## AlInN₂(110) [Pmc2₁] [wurtzite (10-10)] on top of RbErS₂(0001) [R3̄m]
r2SCAN+rVV10 results
interfacial work of separation: 0.34 J m⁻²
shortest film–substrate distance: 3.04 Å
dipole-induced potential shift at the interface: 2.04 eV

## Fd-3m LaMg2(110) on Ia-3 Dy2O3(110)
r2SCAN+rVV10 results
remark: this method failed a lab check: work of separation
interfacial work of separation: 1.40 J m⁻²